Simulation summary

Within DFT (PBEsol), InBP2 (P3m1, trigonal) is found to have a density of states within about 0.2 eV of the Fermi level of 0.141 states/eV per atom.
Sc2TaVO8 (I-4, tetragonal) (biaxially strained by +1.5% in the (001) plane) was studied in r2SCAN meta-GGA (remark: doubtful), where its mean electron mass equals 3.58 electron masses.